Within r2SCAN meta-GGA, the (151) surface plane of titanium niobium boride TiNbB3 (#63) is found to have a work function of 3.94 eV.

The (21-30) surface plane of IrAl3 intermetallic (#194) was studied in r2SCAN meta-GGA, where its work function equals 4.44 eV.

Within r2SCAN meta-GGA, the (211) surface of Hf2N (P42/mnm) is found to have a work function of 3.37 eV.

Within r2SCAN meta-GGA, the (001) surface plane of titanium zinc oxide Ti2ZnO (#63) is found to have a work function of 3.58 eV.